First-principles data

PBE+D3(BJ) gives In₂Ga₂Se₃Te (R3m) a lattice parameter a of 3.970 Å, a c of 49.24 Å, a crystal density of 5.437 g/cm^3 and a mean nearest-neighbour distance of 2.604 Å. GGA-PBEsol gives MnFeCo₃Ni₃ (P4mm) (uniaxially strained by +1% along [110]) a lattice parameter a of 3.503 Å, a c of 6.917 Å, a crystal density of 9.073 g/cm^3, a mean nearest-neighbour distance of 2.446 Å, a d_min(Ni–first shell) of 2.450 Å and a distance from Ni to its farthest first-shell neighbor of 2.488 Å. GGA-PBE gives TaSbO5 (Pm) (+1.2% uniaxial strain along [010]) a lattice parameter a of 3.890 Å, a b-axis lattice constant of 3.909 Å, a c of 6.853 Å, a crystal density of 6.359 g/cm^3, a mean nearest-neighbour distance of 1.951 Å and a d_min(Sb–first shell) of 1.956 Å. GGA-PBEsol gives NaScZn4N4 (P2/m) a lattice parameter a of 5.774 Å, a b-axis lattice constant of 3.343 Å, a c of 5.821 Å, a crystal density of 5.698 g/cm^3, a mean nearest-neighbour distance of 2.062 Å and a β (conventional cell) of 90.66 degrees. GGA-PBE predicts that Nb2MnP (I-4) has a lattice parameter a of 9.794 Å and a c of 4.955 Å. GGA-PBE gives YFe₂NiZn₂ (P6/mmm) a lattice parameter a of 8.756 Å and a c of 4.188 Å. GGA-PBE gives hexagonal Laves phase HfFe₂ (pressurized to 5 GPa) a lattice parameter a of 4.889 Å, a c of 7.948 Å, a crystal density of 11.72 g/cm^3, a mean nearest-neighbour distance of 2.567 Å, a d_min(Fe–first shell) of 2.421 Å and a distance from Fe to its farthest first-shell neighbor of 2.468 Å. In the lab, HfFe2 (MgZn2 type (C14), P63/mmc) at ambient pressure shows a = 4.978, c = 8.137 Å. rev-vdW-DF2 gives BN (Fmm2) a lattice parameter a of 2.512 Å, a b-axis lattice constant of 6.558 Å, a c of 4.344 Å, a crystal density of 2.303 g/cm^3, a mean nearest-neighbour distance of 1.449 Å and a shortest B–X distance (X any atom) of 1.449 Å. As measured, BN (cubic (borazon), F-43m) has a density of 3.45 g/cm³ (single crystal).